Calculated properties

## InGaZnO4 (R3m) with Lu on 25% of the Ga sites (3.1×10²¹ cm⁻³), crystal with Ga and Zn in separate layers, periodic array of neutral dopants, at the undoped r2SCAN lattice, site symmetry 3m
r²SCAN results
remark: not checked against measurements
mean nearest-neighbor distance of Lu: 2.072 Å
shortest nearest-neighbor distance of Lu: 2.037 Å
longest nearest-neighbor distance of Lu: 2.135 Å
displacement of Lu from the lattice site: 0.05 Å
mean nearest-neighbor distance of the replaced atom in the undoped host: 1.932 Å

## Lu-doped In₂O₃ (Ia-3, 9.5×10²⁰ cm⁻³, 3.12% of In sites substituted), periodic array of neutral dopants, site beside 6 O, at the undoped r2SCAN lattice, site symmetry 2
r²SCAN results
remark: not checked against measurements; another form is close in energy, and other methods may prefer it
mean nearest-neighbor distance of Lu: 2.202 Å
shortest nearest-neighbor distance of Lu: 2.154 Å
longest nearest-neighbor distance of Lu: 2.255 Å
displacement of Lu from the lattice site: 0.00 Å
mean nearest-neighbor distance of the replaced atom in the undoped host: 2.189 Å
mean linear lattice strain if the cell were freed: 0.042 %